DFT results

With r²SCAN, we obtain for orthorhombic Ti₁₁Co₄Pd₉ [Cmmm] a Ti 3d contribution to N(EF) in states per eV per Ti atom of 0.99, a Co 3d contribution to N(EF) in states per eV per Co atom of 0.38 and a Pd 4d contribution to N(EF) in states per eV per Pd atom of 0.25. With r²SCAN, we obtain for monoclinic NiP₄ [C2/m] a Ni 3d contribution to N(EF) in states per eV per Ni atom of 0.84 and a P 3p contribution to N(EF) in states per eV per P atom of 0.30. With r²SCAN, we obtain for La12Co6Ga [Im-3] a La 5d contribution to N(EF) in states per eV per La atom of 0.61, a La 4f contribution to N(EF) in states per eV per La atom of 0.072, a Co 3d contribution to N(EF) in states per eV per Co atom of 0.70, a Ga 4s contribution to N(EF) in states per eV per Ga atom of 0.015 and a Ga 4p contribution to N(EF) in states per eV per Ga atom of 0.89. With r²SCAN, we obtain for tetragonal MgCuAg [P4/nmm] a Cu 3d contribution to N(EF) in states per eV per Cu atom of 0.072 and an Ag 4d contribution to N(EF) in states per eV per Ag atom of 0.031. Calculations on Mo2Fe3Ge [R-3m] with r²SCAN yield a Mo 4d contribution to N(EF) in states per eV per Mo atom of 0.68, a Fe 3d contribution to N(EF) in states per eV per Fe atom of 0.46, a Ge 4s contribution to N(EF) in states per eV per Ge atom of 0.008 and a Ge 4p contribution to N(EF) in states per eV per Ge atom of 0.17. With r²SCAN, we obtain for tetragonal AcRu₂Si₂ [I4/mmm] an Ac 6d contribution to N(EF) in states per eV per Ac atom of 0.35, an Ac 5f contribution to N(EF) in states per eV per Ac atom of 0.072, a Ru 4d contribution to N(EF) in states per eV per Ru atom of 0.34 and a Si 3p contribution to N(EF) in states per eV per Si atom of 0.14. Calculations on orthorhombic Sc₄Ga₃Sn [Imm2] with r²SCAN yield a Sc 3d contribution to N(EF) in states per eV per Sc atom of 1.16, a Ga 4s contribution to N(EF) in states per eV per Ga atom of 0.014, a Ga 4p contribution to N(EF) in states per eV per Ga atom of 0.31, a Sn 5s contribution to N(EF) in states per eV per Sn atom of 0.011 and a Sn 5p contribution to N(EF) in states per eV per Sn atom of 0.20. Calculations on tetragonal Ni₆In₂C [P4/mmm] with r²SCAN yield a Ni 3d contribution to N(EF) in states per eV per Ni atom of 0.78, an In 5s contribution to N(EF) in states per eV per In atom of 0.047, an In 5p contribution to N(EF) in states per eV per In atom of 0.26 and a C 2p contribution to N(EF) in states per eV per C atom of 0.43.